[MACE-MPA-0 (machine-learned potential)] Ir4SiGe (space group Pmn2_1, No. 31): bulk modulus B = 332 GPa